Simulation summary

At the DFT-r2SCAN level, a complex of a boron substitutional on gallium and a calcium substitutional on gallium (B_Ga–Ca_Ga) in GaN (spin-polarized, total moment 1 μB at charge state 0 and 0 μB at charge state -1) shows a ΔQ (0/-1) of 2.05 amu^½ Å and a largest shift in atomic position between the relaxed 0 and -1 charge states of 0.23 Å.

At the DFT-r2SCAN level, interstitial H near SiO2 on the (0001)/(000-1) faces of 4H-SiC, model 3 (0.1 Å into the amorphous SiO2 from interface 2, the C face, (000-1), of 4H-SiC against SiO2, bonded to 1 C at charge +1, bonded to 1 Si at charge -1) (remark: one site in one model; its depth differs with its charge; the same calculation in HSE06 missed its lab check) shows a spacing of the (q/q−1) and (q+1/q) charge transition levels, U_eff = ε(q/q−1) − ε(q+1/q), at q = 0 of -1.49 eV.